Hf₀.₅Zr₀.₅O₂ (polar orthorhombic Pca2₁) doped with Dy on 12.5% of the cation sublattice and charge-balanced by vacancies on 3.12% of O sites, zero external stress, random alloy modelled by one Hf₁₄Zr₁₄Dy₄O₆₂ SQS | DFT-HSE06 | εr^S (static, mean) 24.1 | static dielectric constant along the long a axis at fixed strain 20.2 | strain-clamped static dielectric constant εbb 24.0 | static relative permittivity εr along the polar c-axis at constant strain 28.0